First-principles data

According to PET-OMat-S (machine-learned potential), Ta2AsP [Imm2] (+1% biaxial strain in the (001) plane) has an energy relative to the unstrained structure of 3.681 meV per atom and a ⟨σ∥⟩ (tension positive) of 3.450 GPa.

According to SevenNet-0 (machine-learned potential), W2Co2CS [Pmn21] (+1% uniaxial strain along [010]) has an energy relative to the unstrained structure of 0.565 meV per atom and a σ (uniaxial, tension positive) of 1.571 GPa.